Computed values

- trigonal BaSrZn$_{2}$SiSn(11$\bar{2}$0) surface (P3m1, No. 156), 4.4 Å film: r2SCAN+SOC conduction band minimum below the vacuum level 2.52 eV
- monoclinic Ga$_{2}$Al$_{3}$P$_{5}$(100) surface (C2, No. 5), 12.9 Å film: r²SCAN conduction band minimum below the vacuum level 4.56 eV
- Fr2N2Br (C2/m), (010) surface, 9.9 Å film: r²SCAN conduction band minimum below the vacuum level 1.36 eV
- Ba2V2O7 (C2/m), (110) surface, 6.2 Å film: HSE conduction band minimum below the vacuum level 1.55 eV
- InI2 (Pnna), (001) surface, 11.0 Å film: r²SCAN conduction band minimum below the vacuum level 3.96 eV
- CdHg2ZnS4 (P3m1), (11-20) surface, 10.1 Å film: HSEsol conduction band minimum below the vacuum level 4.38 eV
- orthorhombic Zn$_{5}$STe$_{4}$(100) surface (Imm2, No. 44), 8.4 Å film: r²SCAN conduction band minimum below the vacuum level 3.20 eV
- rhombohedral LaHCl$_{2}$ (R3m, No. 160), 2D form, 2 layers: optB88-vdW conduction band minimum below the vacuum level 3.62 eV